| compound | symmetry | system | theory | mean transverse strain [%] |
|---|---|---|---|---|
| Pb4SnS3Se2 | I4/mmm | +2% uniaxial strain along [110] | HSE06 hybrid DFT | -0.191 |
| ilmenite-type ZnSnO3 | R-3, rhombohedral | -1% uniaxial strain along [0001] | HSE06 hybrid DFT | 0.210 |
| Ru2CoNi2Al3 | R3m | +2% uniaxial strain along [1-100] | DFT (PBEsol) | -0.634 |
| trigonal S2 Sn3 Te4 | P3m1, trigonal | +4.5% uniaxial strain along [11-20] | rev-vdW-DF2 | -2.978 |
| tetragonal Cd1 Cr1 Pt2 | P4/mmm, tetragonal | -1.2% uniaxial strain along [110] | r2SCAN meta-GGA | 0.424 |
| tetragonal Co3 Ni4 | I4/mmm, tetragonal | +1.6% uniaxial strain along [001] | DFT (PBEsol) | -0.534 |
| hexagonal Ge1 Pd1 Ti1 | P-62m, hexagonal | -1% uniaxial strain along [1-100] | r2SCAN meta-GGA | 0.357 |
| tetragonal Mo2 O8 Pb1 Sr1 | I-4, tetragonal | -1.6% uniaxial strain along [001] | HSE06 hybrid DFT | 0.452 |
| hexagonal Cd1 Li1 Yb1 | P-6m2, hexagonal | -4.5% uniaxial strain along [11-20] | r2SCAN meta-GGA | 1.683 |
| In5AlN4P2 | P3m1 | +2% uniaxial strain along [11-20] | r2SCAN meta-GGA | -0.623 |
| tetragonal Nb1 O5 V1 | P4/nmm, tetragonal | +2% uniaxial strain along [001] | r2SCAN meta-GGA | -0.355 |
| tetragonal Ni2 Pt5 | I4/mmm, tetragonal | +1.5% uniaxial strain along [110] | DFT (PBEsol) | -0.590 |
| trigonal Al2 Co3 Mn1 | P-3m1, trigonal | +1.5% uniaxial strain along [0001] | DFT (PBEsol) | -0.282 |
| Rh5Pt4 | I4/mmm | -0.75% uniaxial strain along [110] | r2SCAN meta-GGA | 0.264 |
| hexagonal Ga1 Ni1 Sc1 | P-62m, hexagonal | +1.5% uniaxial strain along [1-100] | r2SCAN meta-GGA | -0.528 |
| rhombohedral As2 In5 N2 Sb1 | R3m, rhombohedral | -2% uniaxial strain along [0001] | r2SCAN meta-GGA | 0.584 |